Simulation summary

Formula; Space group; Case; Theory; Result
monoclinic mercurous molybdate; C2/c, No. 15; -; a learned potential, harmonic, on a structure that the potential relaxed and DFT didn't; "lowest zone-center optical phonon frequency (MLIP, imaginary shown as negative) 33 1/cm; highest Γ-point phonon frequency without LO-TO splitting (machine-learning potential) 904 1/cm; phonon ω_min over cell-doubling q (ML potential, < 0 if imaginary) 6 1/cm; most negative phonon frequency (MLIP, 0 if no imaginary modes) 0 1/cm; highest phonon wavenumber calculated with a machine-learning force field 910 1/cm; mean phonon frequency ⟨ω⟩ (MLIP) 299 1/cm"
cubic sodium orthovanadate; P2₁3, No. 198; -; a learned potential, harmonic, on a structure that the potential relaxed and DFT didn't; "lowest zone-center optical phonon frequency (MLIP, imaginary shown as negative) -74 1/cm; highest Γ-point phonon frequency without LO-TO splitting (machine-learning potential) 920 1/cm; phonon ω_min over cell-doubling q (ML potential, < 0 if imaginary) -83 1/cm; most negative phonon frequency (MLIP, 0 if no imaginary modes) -83 1/cm; highest phonon wavenumber calculated with a machine-learning force field 951 1/cm"
Cs2AgGaF6; R-3m; -; a learned potential, harmonic, on a structure that the potential relaxed and DFT didn't; "lowest zone-center optical phonon frequency (MLIP, imaginary shown as negative) -32 1/cm; highest Γ-point phonon frequency without LO-TO splitting (machine-learning potential) 584 1/cm; phonon ω_min over cell-doubling q (ML potential, < 0 if imaginary) -32 1/cm; most negative phonon frequency (MLIP, 0 if no imaginary modes) -32 1/cm; highest phonon wavenumber calculated with a machine-learning force field 584 1/cm"
KBa3Ge4; Pmm2; -; a learned potential, harmonic, on a structure that the potential relaxed and DFT didn't; "lowest zone-center optical phonon frequency (MLIP, imaginary shown as negative) 28 1/cm; highest Γ-point phonon frequency without LO-TO splitting (machine-learning potential) 204 1/cm; phonon ω_min over cell-doubling q (ML potential, < 0 if imaginary) 18 1/cm; most negative phonon frequency (MLIP, 0 if no imaginary modes) 0 1/cm; highest phonon wavenumber calculated with a machine-learning force field 204 1/cm; mean phonon frequency ⟨ω⟩ (MLIP) 107 1/cm"
NaBC2O6; P-4m2; -; a learned potential, harmonic, on a structure that the potential relaxed and DFT didn't; "lowest zone-center optical phonon frequency (MLIP, imaginary shown as negative) -82 1/cm; highest Γ-point phonon frequency without LO-TO splitting (machine-learning potential) 1732 1/cm; phonon ω_min over cell-doubling q (ML potential, < 0 if imaginary) -95 1/cm; most negative phonon frequency (MLIP, 0 if no imaginary modes) -95 1/cm; highest phonon wavenumber calculated with a machine-learning force field 1806 1/cm"
monoclinic Na₂KB₃O₆; Cc, No. 9; element: Na; a learned potential, harmonic, on a structure that the potential relaxed and DFT didn't; "lowest zone-center optical phonon frequency (MLIP, imaginary shown as negative) 73 1/cm; highest Γ-point phonon frequency without LO-TO splitting (machine-learning potential) 1578 1/cm; phonon ω_min over cell-doubling q (ML potential, < 0 if imaginary) 34 1/cm; most negative phonon frequency (MLIP, 0 if no imaginary modes) 0 1/cm; highest phonon wavenumber calculated with a machine-learning force field 1583 1/cm; mean phonon frequency ⟨ω⟩ (MLIP) 524 1/cm"
orthorhombic HgSrS₂; Pnnm, No. 58; element: Sr; PET-MAD, harmonic (on a structure that the potential relaxed and DFT didn't); "lowest zone-center optical phonon frequency (MLIP, imaginary shown as negative) 26 1/cm; highest Γ-point phonon frequency without LO-TO splitting (machine-learning potential) 351 1/cm; phonon ω_min over cell-doubling q (ML potential, < 0 if imaginary) 21 1/cm; most negative phonon frequency (MLIP, 0 if no imaginary modes) 0 1/cm; highest phonon wavenumber calculated with a machine-learning force field 372 1/cm; mean phonon frequency ⟨ω⟩ (MLIP) 155 1/cm"
tetragonal magnesium chloride fluoride; P4/nmm, No. 129; -; PET-MAD, harmonic (on a structure that the potential relaxed and DFT didn't); "lowest zone-center optical phonon frequency (MLIP, imaginary shown as negative) 81 1/cm; highest Γ-point phonon frequency without LO-TO splitting (machine-learning potential) 485 1/cm; phonon ω_min over cell-doubling q (ML potential, < 0 if imaginary) -45 1/cm; most negative phonon frequency (MLIP, 0 if no imaginary modes) -45 1/cm; highest phonon wavenumber calculated with a machine-learning force field 533 1/cm"
tetragonal TaRu₂Ge; I4/mmm, No. 139; -; a learned potential, harmonic, on a structure that the potential relaxed and DFT didn't; "lowest zone-center optical phonon frequency (MLIP, imaginary shown as negative) 129 1/cm; highest Γ-point phonon frequency without LO-TO splitting (machine-learning potential) 232 1/cm; phonon ω_min over cell-doubling q (ML potential, < 0 if imaginary) -39 1/cm; most negative phonon frequency (MLIP, 0 if no imaginary modes) -39 1/cm; highest phonon wavenumber calculated with a machine-learning force field 256 1/cm"
trigonal ZnBe₂P₂; P3̄m1, No. 164; -; a learned potential, harmonic, on a structure that the potential relaxed and DFT didn't; "lowest zone-center optical phonon frequency (MLIP, imaginary shown as negative) 87 1/cm; highest Γ-point phonon frequency without LO-TO splitting (machine-learning potential) 503 1/cm; phonon ω_min over cell-doubling q (ML potential, < 0 if imaginary) 37 1/cm; most negative phonon frequency (MLIP, 0 if no imaginary modes) 0 1/cm; highest phonon wavenumber calculated with a machine-learning force field 578 1/cm; mean phonon frequency ⟨ω⟩ (MLIP) 301 1/cm"
monoclinic LiKN₂O₆; P2₁/c, No. 14; element: Li; a learned potential, harmonic, on a structure that the potential relaxed and DFT didn't; "lowest zone-center optical phonon frequency (MLIP, imaginary shown as negative) -85 1/cm; highest Γ-point phonon frequency without LO-TO splitting (machine-learning potential) 1519 1/cm; phonon ω_min over cell-doubling q (ML potential, < 0 if imaginary) -65 1/cm; most negative phonon frequency (MLIP, 0 if no imaginary modes) -85 1/cm; highest phonon wavenumber calculated with a machine-learning force field 1533 1/cm"
tetragonal VTiH₃; P4/nmm, No. 129; element: H; PET-MAD, harmonic (on a structure that the potential relaxed and DFT didn't); "lowest zone-center optical phonon frequency (MLIP, imaginary shown as negative) 160 1/cm; highest Γ-point phonon frequency without LO-TO splitting (machine-learning potential) 1420 1/cm; phonon ω_min over cell-doubling q (ML potential, < 0 if imaginary) 80 1/cm; most negative phonon frequency (MLIP, 0 if no imaginary modes) 0 1/cm; highest phonon wavenumber calculated with a machine-learning force field 1441 1/cm; mean phonon frequency ⟨ω⟩ (MLIP) 852 1/cm"